| crystal | symmetry | method | mass that the first step gives off as Te [%] |
|---|---|---|---|
| monoclinic Bi₂Te₃ | C2/m | r²SCAN+rVV10 | 23.9 |